According to DFT-HSE06, a neutral I_Te center in K₂TeBr₄I₂ [C2/m] (36-atom simulation cell) has a calculated widest DOS gap near the Fermi level EF of 1.079 eV, a calculated ε(lowest unoccupied) − ε(highest occupied) of 1.079 eV, a total magnetic moment per cell of 1 μB and a largest on-site spin moment of 0.278 μB.